First-principles data

- gas-phase dissociative electron attachment e⁻ + C2H3F → CH2=CF + H⁻, parent molecule: fluoroethylene: r2SCAN-D4//ωB97X-D3(BJ) (remark: not checked against measurements) reaction threshold energy from thermochemistry at 0 K 3.86 eV
- electron-impact dissociative attachment of MoH2F2 gas forming MoH2F and F⁻: r2SCAN-D4//ωB97X-D3(BJ) (remark: not checked against measurements; a ground state's spin is unsure) reaction threshold energy from thermochemistry at 0 K 2.16 eV
- gas-phase electron-impact dissociative ionization e + AlBrI2 → AlI2⁺ + Br + 2e: CCSD(T)//ωB97X-D3(BJ) (remark: not checked against measurements) reaction threshold energy from thermochemistry at 0 K 11.27 eV
- the gas-phase dissociative electron attachment e⁻ + SiCl2(NMe3) → SiCl(NMe3) + Cl⁻: CCSD(T)//ωB97X-D3(BJ) (remark: not checked against measurements) reaction threshold energy from thermochemistry at 0 K 0.90 eV
- electron-impact dissociative attachment of H2CS gas forming CH2 and S⁻: B2GP-PLYP-D3(BJ)//ωB97X-D3(BJ) (remark: not checked against measurements) reaction threshold energy from thermochemistry at 0 K 3.46 eV
- dissociative ionization of gaseous MnH by electron impact to give Mn + H⁺ + 2 e⁻: r2SCAN-D4//ωB97X-D3(BJ) (remark: not checked against measurements; a ground state's spin is unsure) reaction threshold energy from thermochemistry at 0 K 15.63 eV
- gas-phase dissociative electron attachment e⁻ + GeMe2(CF3) → GeMe2⁻ + CF3: ωB97M-V//ωB97X-D3(BJ) (remark: not checked against measurements) reaction threshold energy from thermochemistry at 0 K 1.67 eV
- reaction AsO(OH)(g) + e⁻ → AsO⁻(g) + OH(g): B2GP-PLYP-D3(BJ)//ωB97X-D3(BJ) (remark: not checked against measurements) reaction threshold energy from thermochemistry at 0 K 2.65 eV
- gas-phase dissociative electron attachment e⁻ + GeMe3(NMe2) → GeMe3 + NMe2⁻: r2SCAN-D4//ωB97X-D3(BJ) (remark: not checked against measurements) reaction threshold energy from thermochemistry at 0 K 2.54 eV
- gas-phase dissociative ionization e⁻ + MeCH=NH → CH3CNH + H⁺ + 2 e⁻, parent molecule: ethanimine: B2GP-PLYP-D3(BJ)//ωB97X-D3(BJ) (remark: this method's mean absolute error is over its lab check's limit) reaction threshold energy from thermochemistry at 0 K 17.53 eV
- gas-phase dissociative ionization e⁻ + ReO(OMe) → Re(OMe)⁺ + O + 2 e⁻: CCSD(T)//ωB97X-D3(BJ) (remark: not checked against measurements; a large triples correction) reaction threshold energy from thermochemistry at 0 K 14.32 eV
- ion-pair production in the gas phase (e + MoCl(CO)4 → CO⁺ + MoCl(CO)3⁻ + e): PBE0-D3(BJ)//ωB97X-D3(BJ) (remark: not checked against measurements) reaction threshold energy from thermochemistry at 0 K 11.66 eV